First-principles data

We ran DFT (LDA) on a slab model of the (001) surface of PbF₃ (approximately 9 Å thick) and found that its ionization energy is 8.61 eV.